Computed values

When the (11-20) surface plane of CuPt-ordered GaAlAs2 (d_slab = 8.0 Å) is calculated with GGA-PBE, the electron affinity χ is 4.13 eV.
We ran B3LYP on the (010) surface plane of AlTaN2O [#9] (d_slab = 9.2 Å) and found that its electron affinity χ is 3.28 eV.
When a nanosheet of WMoTe4 [#8] (1-layer slab) is calculated with PBE+D3(BJ), the electron affinity χ is 3.58 eV.
When the (100) surface plane of low cristobalite (SiO2) (d_slab = 7.6 Å) is calculated with r2SCAN meta-GGA, the electron affinity χ is 2.07 eV. In the lab, SiO2 (amorphous) shows an electron affinity of 0.9 eV (298 K).